Calculated properties

a-SiO<sub>2</sub> terminated by OH at an areal density of 4.1 nm⁻², band of the O-H stretch of hydrogen-bonded OH bonded to Si (one mode per cell) at the reacting site after the step O-H* + O-HfI3* → (O)2HfI2* + HI (earlier: HfI4 binds at O-H and loses I as HI), lateral cell size 1.5 nm² | rev-vdW-DF2 (remark: such values missed their lab check in r2SCAN+rVV10; one small patch, and a learned potential made the glass; the product may have lower forms) | harmonic frequency 3401 1/cm